Simulation summary

When cubic FeRhTe in F-43m, cubic is calculated with r²SCAN, the atomic volume is 19 Å³ per atom.
We ran r²SCAN on YNiB2 in Pnma and found that its magnetic moment is 0.0 μ_B/atom.
When tetragonal WOBr4 (tungsten(VI) oxytetrabromide) in I4, tetragonal is calculated with PBE, the atomic volume is 33 Å³ per atom.
When MnFeSe2 in P-4m2 is calculated with r²SCAN, the largest site-resolved magnetic moment is 3.98 μ_B and the μ_0M is 0.00 T.